| Compound | System | Functional | Remark | Result |
|---|---|---|---|---|
| reaction Rh(cod)(Cp)* + O* → Rh(cod)* + cyclo[CH(O)CHCHCHCH]* on Rh(211) | cod: 1,5-cyclooctadiene | optB88-vdW//rev-vdW-DF2 | the same calculation in rev-vdW-DF2 missed its lab check; an adsorbate's ring lies on the surface, and has nearly left its metal; only an estimate, as no saddle converged | activation barrier from the separately adsorbed reactants 1.23 eV |
| near-interfacial oxygen vacancy in the HfO2/Ge(001) system | 3.4 Å into the amorphous HfO2 from interface 1, the upper (001) face of Ge against HfO2, at a site bonded to 3 Hf, Fermi level at the VBM of Ge, against O2 molecules | HISS | one site in one model; includes a wider rearrangement of the stack; the defect moves or rebonds away from this site; not checked against measurements | formation energy (charge 0) 3.04 eV |
| 5-atom nickel cluster adsorbed on the α-cristobalite SiO2(101) surface bearing 2.4 trimethylsiloxy and 2.4 OH groups per nm² | minimum-energy configuration found, non-reacted with the surface | rev-vdW-DF2 | the same calculation in r2SCAN+rVV10 missed its lab check; may include a change of the surface itself; an atom lies within the surface; rests on an intact structure that is metastable against reacting with the surface; the program warned about an electronic state | binding energy per atom against free atoms (positive if bound) 2.73 eV |
| bare W(110) | ordered monolayer of the carboxylic acid C12H25NO2 (R-COOH → RCOO* + ½ H2, R = 11-aminoundecyl), 4.04 molecules per nm², 2 per cell | BEEF-vdW on rev-vdW-DF2 geometries | not checked against measurements | work function of the uncoated surface 5.07 eV |
| added oxygen atom in amorphous W64B20N16 | averaged over supercells, no ZPE correction | r²SCAN | not checked against measurements; a most stable site has a host atom moved to another place, and a lower one may have been missed; a learned potential made the glass | solution energy at the most stable site (per atom, from triplet O2 gas) -2.69 eV |
| amorphous mixed oxide of indium, gallium and zinc in the atomic proportions 3:2:1 | O atom (bonded to 2 In and 1 Ga; 2.75 Å from the defect) at an O vacancy (charge +2; the missing O was bonded to 1 In and 2 Ga; nearest metals Ga at 1.7 Å, In at 2.4 Å, Ga at 2.9 Å, Ga at 3.0 Å and In at 3.4 Å) | r²SCAN | such values missed their lab check; a learned potential made the glass; includes a lasting rearrangement of the glass; the sign means little, as η is near 1 | quadrupole coupling C_Q of ¹⁷O -3.06 MHz; field-gradient asymmetry η 0.99 |
| germanium | Pt at an interstitial site (Pt_i), electrically neutral, 1x10^20 defects/cc | r2SCAN + T-matrix and Boltzmann transport | this method missed its lab check | reduction of the lattice thermal conductivity at 300 K 54 %; added thermal resistivity at 300 K 19 m K/kW |
| otherwise hydrogen-terminated Si(001)-2×1 surface | reaction In(CH3)3(g) → In(CH3)2* + CH3* (dissociative adsorption) at the two atoms of one dimer (bare Si and bare Si), slab area 2.36 nm² per cell | RPBE//r2SCAN+rVV10 | not checked against measurements | adsorption energy before reaction (negative if bound) 0.06 eV; reaction energy (from the separated reactants to the product) -2.31 eV |
| CH3CHCH2(ads) → CH2CHCH2(ads) + H(ads) on Ni-terminated δ-Ni2Si(100) (axes b < a < c), Si-precovered at 13.4 nm⁻² | cell cross-section 1.05 nm^2 | optB88-vdW//rev-vdW-DF2 | the same calculation in rev-vdW-DF2 missed its lab check on clean surfaces' barriers; the barrier may be too high, as the path starts above the reactants' lowest state; the surface itself rearranges | energy of the transition state relative to the gas-phase reactant -0.30 eV; energy of the transition state less that on the clean surface, both relative to the gas 0.29 eV |
| bilayer of H-WSTe (S-W-Te from the bottom) sliding from AbA BcB to AbA CaC stacking | stacking notation starts at the bottom, capitals mark anions | r2SCAN+rVV10 | - | lattice constant (fixed at the lone layer's) 3.350 Å |
| amorphous mixed oxide of indium, gallium and zinc in the atomic proportions 2:1:1 | O atom (neighbours Ga at 1.83 Å (which has 4 O), Zn at 2.04 Å (4 O), In at 2.13 Å (5 O), Zn at 2.32 Å (4 O); 2.01 Å from the defect) at an O vacancy (charge +2; the missing O was bonded to 1 In, 1 Ga and 2 Zn; nearest metals Zn at 1.9 Å, In at 2.4 Å, Zn at 2.8 Å, Ga at 2.8 Å and Ga at 3.6 Å), broadened by 1 eV, energy scale aligned to the experimental peak of ZnO | LAK with a full core hole on r2SCAN geometries | not checked against measurements; a learned potential made the glass; includes a lasting rearrangement of the glass | peak cross-section of the O K-edge absorption (the only peak) 1.16 Mb |
| •N≡Ga3 dangling bond with an added H, near the interface of Si3N4 on polar-face GaN | interface 2 (Si3N4 on N-polar GaN(000-1)), 1.1 Å into the GaN | r²SCAN | one site in one model; shallow levels aren't counted; a lower structure may be missing | stable charge across the gap of GaN 0.00 e |
| interstitial F at the coincidence interface of Si-terminated CoSi2(111) with two sheets of graphene | solute density one per 1.10 nm², 3:7 coincidence cell, 10.9° rotation, graphene strained by 0.1% and 0.1% | RPBE+D4 | not checked against measurements; an idealized interface, with no sites tried inside the graphene | segregation energy from its most stable form, which pushes one Co off its site into an interstice, in bulk CoSi2 (negative if bound) (most stable site) -3.04 eV |
| O_i near the a-ZrO2/a-Al2O3 interface | 4.4 Å into the amorphous ZrO2 from interface 2, bonded to 2 O + 1 Zr at charge +2, bonded to 3 Zr at charge -2, Fermi level at the VBM of amorphous ZrO2, against O2 molecules | r²SCAN | one site in one model; includes a wider rearrangement of the stack; the defect moves or rebonds away from this site; its depth differs with its charge; not checked against measurements | formation energy (charge -2) 2.75 eV |
| gas-phase dissociation ScCl2(NEt2)⁻ → ScCl(NEt2) + Cl⁻ | - | ωB97M-V//ωB97X-D3(BJ) | not checked against measurements | dissociation energy at 0 K 2.84 eV |
| clean GaN(10-10), with one Sc atom in the nearest like top site that isn't bonded to the site | reaction Ga(CH3)3(g) → Ga(CH3)2* + CH3* (dissociative adsorption; Ga(CH3)2 goes to the N atom and CH3 to the Ga atom) at two bonded surface atoms (bare Ga and bare N), 1.32 nm² cell | r2SCAN+rVV10 | - | length of the new Ga-N bond in the product 1.90 Å; length of the new C-Ga bond in the product 2.00 Å |
| Ti substituting for Ni at the Σ5 (210)[001] symmetric tilt grain boundary in fluorite NiSi2 | one solute atom per 1.30 nm² | RPBE | not checked against measurements; the cut leaves faces that lie above the crystal's plain ones | Rice-Wang change in the work of separation per solute atom (negative if embrittling) (solute left where the cleavage finds it) 0.26 eV |
| monoclinic hafnium oxide | Si–vacancy complex (SiHf–VO), O site, CN = 3 (Hf), d_avg = 2.08 Å, M = 1 μB (q = +1), 0 μB (q = 0), metastable at q = 0 | r²SCAN | one charge is never the lowest (negative U); such energies were too low in their lab check | vertical photoionization energy (electron release from charge 0) 2.55 eV |
| a parallel bilayer of CdI2-type ZnBr2 on GaSe sliding from AbbA BcA to AbbA CaB stacking | sites lettered from the bottom, anions in capitals, strained to a common lattice | optB86b-vdW | not checked against measurements | lattice constant 3.758 Å; change in the electrostatic potential step (vacuum above minus below) 29.7 mV; switchable 2D polarization (half the magnitude of the change in the vertical dipole per area) 0.132 pC/m |
| Sc-substituted polar orthorhombic HfO2 with Sc on 6.25% of cation sites and 1.56% of the O sites vacant to compensate it | (111) film, ε_xx = ε_yy = +1%, single SQS cell (Hf30Sc2O63), lowest unconstrained switching pathway found, 32 f.u. switched | LDA | not checked against measurements | switching barrier 37.5 meV per formula unit |
| 3-atom Sn nanocluster on ML h-BN | minimum-energy configuration found, non-reacted with the surface | rev-vdW-DF2 | the same calculation in r2SCAN+rVV10 missed its lab check; the program warned about an electronic state | binding energy per atom against free atoms (positive if bound) 2.04 eV |
| reaction SiN(CH3)2* → N(CH3)2* + Si* on Sc/Si-terminated ScSi(010) (axes c < a < b) | - | r2SCAN+rVV10//rev-vdW-DF2 | the same calculation in rev-vdW-DF2 missed its lab check | activation barrier from the adsorbed reactant 0.39 eV |
| CH3CH2OH(ads) → CH3CHOH(ads) + H(ads) on Ru(0001) at a C2H5 precoverage of 4.9 nm⁻² | cell cross-section 1.02 nm^2 | r2SCAN+rVV10//rev-vdW-DF2 | not checked against measurements; the layer has a lower arrangement that the search missed; the search may have missed a lower arrangement of the layer | reaction energy (each species adsorbed separately) 0.15 eV |
| free-standing rutile (P42/mnm) GeO2(110) slab with 4 cation layers | 2 adsorbed NH3 per face in a 2×1 cell (36 Å²) | r2SCAN+rVV10 | not checked against measurements | surface energy (mean of both faces, relative to the crystal and free NH3 at 0 K) -0.01 J/m2; energy relative to the bulk rutile (P42/mnm) phase and free NH3 at 0 K -2.3 meV per cation; energy change from the bare film (per NH3 taken up, negative if favorable) -1.599 eV |